| compound | system | method | remark | result |
|---|---|---|---|---|
| regular Si-Si bond with added H near the interface of Si4O5N2 on Si(001) | 1.0 Å into the Si from interface 1 | r2SCAN meta-GGA | one site in one model; shallow levels aren't counted; the passivant doesn't stay bonded at the defect; the defect moves or rebonds away from this site | stable defect charge at EF − EV = 0, with EV that of Si 1 e; charge state of lowest formation energy at the Si conduction band minimum 0.00 e |
| Ag in place of one Si atom 0.6 Å below the Si-terminated C54-TiSi2(111) surface | axes a < b < c | rev-vdW-DF2 | the clean surface is partly reconstructed; metastable, as a structure with a displaced host atom lies lower | Ag height above the topmost atoms of the clean surface 0.13 angstrom; off-centre displacement of the silver atom 0.76 angstrom; r(Ag–nearest Si) 2.52 angstrom; r(Ag–nearest Ti) 2.71 angstrom; Bader charge of the silver atom -0.43 e; maximum host-atom displacement Δr_max 0.12 angstrom |
| alpha-quartz silicon(IV) oxide | Nᵢ, net spin 0 μB at charge +1 and 1 μB at charge 0 | HSE06 hybrid DFT | such energies were too low in their lab check | vertical transition energy for radiative electron capture, initial charge state +1 3.89 eV; vertical photoionization energy for electron emission from charge state 0 7.05 eV; vertical luminescence energy for valence-band hole capture, initial defect charge 0 0.77 eV; vertical absorption energy for exciting a valence band electron to the defect at charge +1 3.94 eV |
| Si(111) with 100% of its topmost atoms present as Si–H (one H each) | band of the rock of CH3 bonded to Si (the highest in wavenumber of 3 such; 3 modes per cell) at the reacting site after the step Si-H* + SiMe3(NMe2) → Si-SiMe3* + HNMe2, 1.2 nm² cell | r²SCAN+rVV10 | not checked against measurements; this method's intensities are noisy on Si and Ge, and weak ones by twofold or more; the product may have lower forms | IR band intensity per simulation cell (electric field along the surface normal) 76 km/mol |
| Ag at the Cu/TaN coincidence phase boundary, (111) plane of Cu against the N-terminated (0001) plane of WC-type TaN | one solute atom per 0.66 nm², matched at 4:3 surface cells, rotated by 30°, TaN strained by -0.6% and -0.6% | r2SCAN meta-GGA | not checked against measurements; an idealized interface, with no sites tried inside the TaN; the fracture surfaces are metastable; the host has moments that may be an artifact | E_seg,FS (solute, bulk Cu substitutional site to Cu fracture surface, negative if bound) -0.58 eV |
| a Si vacancy near the interface of Si3N4 on Si(001) | 9.3 Å into the Si from interface 2, at a site bonded to 4 Si, Fermi level at the VBM of Si, against Si | HSE06 hybrid DFT | one site in one model; not checked against measurements | formation energy for a defect charge of -2 5.78 eV |
| bixbyite yttrium(III) oxide | Vac(Y), charge 0, spin 1/2, on the Y site with 6 O at a mean 2.28 Å, about C2 symmetry, nucleus: Y with 6 O at 2.23 to 2.35 Å, 5.02 Å from the atom with the most spin, mean of 2 alike | HSE06 hybrid DFT | the isotropic part lacks core polarization | A_iso(⁸⁹Y) -0.76 MHz; ⁸⁹Y dipolar hyperfine coupling constant T (A∥ = A_iso + 2T) -0.17 MHz |
| a-GeS₂ | reaction Ge-S + HF → Ge-F + H-S of one molecule with one Ge-S bond, at one 2.25 Å bond picked for a low transition state, with the attacked Ge bonded to 4 S, and the leaving S to 2 Ge at an angle of 104° to the bond | transition-state theory on r²SCAN+rVV10 | not checked against measurements; a learned potential made the glass; other bonds change too; may be several orders of magnitude too high; the highest of 2 saddles; rough, as the saddle's unstable mode wasn't resolved; a higher saddle may lie on the way; no tunnelling or back reaction | log10 of the reaction rate constant k in s⁻¹ at 25 °C, starting from the molecular precursor state beside the bond 9.4 |